Computed values

| Crystal | Symmetry | Case | Method | Calculated band gap [eV] | expt. |
|---|---|---|---|---|---|
| SiGe | P-3m1 | -0.75% biaxial strain in the (0001) plane | GFN1-xTB (tight binding) | 0.00 | Si0.5Ge0.5 (alloy, amorphous): optical gap 1.45 eV (film, hydrogenated a-Si,Ge:H, about 50 at.% Ge, glow discharge, Tauc plot) |